Q: What does DFT (r2SCAN) give for ZrNbBe2 (space group Amm2)?
A: The heat of formation is -0.07 eV atom⁻¹.

Task: estimate the hybrid DFT (HSE06) result for InCuSeS (space group I212121, No. 24).
Answer: heat of formation -0.61 eV atom⁻¹

Task: estimate the r²SCAN+rVV10 result for CuHg2Te3 (space group Imm2).
Answer: heat of formation -0.11 eV atom⁻¹

Task: estimate the r²SCAN+rVV10 result for Nd2InGa2 (space group P4/mbm).
Answer: heat of formation -0.74 eV atom⁻¹

Q: What does DFT (r2SCAN) give for PtScSi (space group Pnma, No. 62)?
A: The heat of formation is -1.27 eV atom⁻¹.

Q: What does DFT (r2SCAN) give for ScSrIO6 (space group P312, No. 149)?
A: The heat of formation is -2.09 eV atom⁻¹.

Task: estimate the DFT (r2SCAN) result for Pb2Pt (space group I4/mcm, No. 140).
Answer: heat of formation -0.17 eV atom⁻¹

Q: What does DFT (r2SCAN) give for Ba5B3O9CN (space group C2221, No. 20)?
A: The heat of formation is -2.71 eV atom⁻¹.

Q: What does DFT (r2SCAN) give for Zn2HgMgO4 (space group I-42m, No. 121)?
A: The heat of formation is -1.57 eV atom⁻¹.

Q: What does DFT (r2SCAN) give for ordered Mg0.25Hg0.75Se (space group P-43m, No. 215)?
A: The heat of formation is -0.55 eV atom⁻¹.

Task: estimate the r²SCAN+rVV10 result for CaFe2O4-type calcium gallate.
Answer: heat of formation -2.52 eV atom⁻¹

Q: What does DFT (r2SCAN) give for AcPd2Sn2 (space group Fddd)?
A: The heat of formation is -0.80 eV atom⁻¹.

Q: What does r²SCAN+rVV10 give for BeMgSe2 (space group I-42d, No. 122)?
A: The heat of formation is -1.16 eV atom⁻¹.

Q: What does r²SCAN+rVV10 give for face-centered cubic platinum?
A: The heat of formation is 0.00 eV atom⁻¹.

Task: estimate the r²SCAN+U result for NiDy2BaO5 (space group Immm, No. 71).
Answer: heat of formation -3.16 eV atom⁻¹

Q: What does hybrid DFT (HSE06) give for spinel zinc indate (space group Fd-3m, No. 227)?
A: The heat of formation is -1.58 eV atom⁻¹.